MgSc4CdAl2 (R-3m), -3% biaxial strain in the (10-10) plane, other dimensions held; LDA; mean nearest-neighbour (NN) spacing 2.836 Å; distance from cadmium to the closest atom in its first coordination shell 2.836 Å; distance from Cd to its farthest first-shell neighbor 2.914 Å